First-principles data

r2SCAN+rVV10, with faces that a learned potential relaxed and DFT didn't gives RbGe3As3 (Pnma) an E$_{form}$ of a 5 nm particle from MLFF-relaxed slabs not re-relaxed in DFT of -0.140 eV atom⁻¹.
r2SCAN+rVV10, with faces that a learned potential relaxed and DFT didn't predicts that AuMgZn (Pnma) has an E$_{form}$ of a 5 nm particle from MLFF-relaxed slabs not re-relaxed in DFT of -0.242 eV atom⁻¹.